DFT results

We ran transition-state theory on optB88-vdW//r²SCAN+rVV10 on the reaction O-H* + MoO2Cl2 → O-MoO2Cl* + HCl at a full inhibitor layer of trimethoxy(propyl)silane (bound by Si(nPr)(OMe)3 + H* → SiC5H13O2* + CH4O; 2.8 per nm²) on amorphous SiO2 surface with an OH density of 4.1 nm⁻² (lateral cell area 1.45 nm², under 10 Pa of gas) (remark: not checked against measurements; one patch of a glass that a learned potential made; the slab has a lower form; with estimated vibrations) and found that its Arrhenius activation energy at 400 °C, relative to the adsorbed state is 1.34 eV, its log10[k(400 °C)/s⁻¹] for the adsorbed precursor state reacting is 1.4, its log10 of the backward rate constant (s⁻¹) at 400 °C is 12.5 and its decadic logarithm of the reaction probability per incident molecule at 400 °C is -12.4.